First-principles data

* zinc blende AlN with In on 8.33% of the cation sites and Y on 8.33% of the cation sites, stress-free, one quasi-random Al40In4Y4N48 cell: DFT-LDA (remark: not checked against measurements) E − E<sub>wz</sub> 48.7 meV per formula unit
* Sr-Sn co-doped h-BN-like GaN (16.7% Sr, 16.7% Sn of cation sites), constrained to be planar, σ = 0, single SQS configuration, Ga<sub>32</sub>Sr<sub>8</sub>Sn<sub>8</sub>N<sub>48</sub>: HSE06 on r2SCAN+rVV10 geometries (remark: not checked against measurements) E − E<sub>wz</sub> 374.4 meV per formula unit
* Mg-Ge co-doped h-BN-like AlN (8.33% Mg, 8.33% Ge of cation sites), constrained to be planar, σ = 0, single SQS configuration, Al<sub>40</sub>Mg<sub>4</sub>Ge<sub>4</sub>N<sub>48</sub>: r2SCAN meta-GGA (remark: not checked against measurements) E − E<sub>wz</sub> 234.7 meV per formula unit
* layered hexagonal ZnO (layers constrained to be planar) doped with 8.33% Li on the cation sublattice and charge-compensated by 4.17% vacancies on the O sublattice, σ = 0, single SQS configuration, Zn<sub>44</sub>Li<sub>4</sub>O<sub>46</sub>: r2SCAN meta-GGA (remark: not checked against measurements) E − E<sub>wz</sub> 87.6 meV per formula unit
* rock salt Al0.75Sc0.25N with Mg on 8.33% of the cation sites and Zr on 8.33% of the cation sites, stress-free, one quasi-random Al28Sc12Zr4Mg4N48 cell: HSE06 on r2SCAN+rVV10 geometries (remark: the same calculation in r2SCAN+rVV10 missed its lab check) E − E<sub>wz</sub> 68.5 meV per formula unit
* layered hexagonal (held flat) AlN with Mg on 12.5% of the cation sites and Ge on 12.5% of the cation sites, stress-free, one quasi-random Al36Mg6Ge6N48 cell: r2SCAN+rVV10 (remark: not checked against measurements) E − E<sub>wz</sub> 233.1 meV per formula unit
* h-BN-like ZnO with 12.5% Sc and 6.25% compensating vacancies on the cation sublattice, constrained to be planar, σ = 0, single SQS configuration, Zn<sub>39</sub>Sc<sub>6</sub>O<sub>48</sub>: r2SCAN+rVV10 (remark: not checked against measurements) E − E<sub>wz</sub> 38.7 meV per formula unit
* ZnS, layered hexagonal, buckling suppressed by constraint, Ca dopant on 4.17% of cation sites, σ = 0, single SQS configuration, Zn<sub>46</sub>Ca<sub>2</sub>S<sub>48</sub>: DFT-LDA (remark: not checked against measurements) E − E<sub>wz</sub> 326.7 meV per formula unit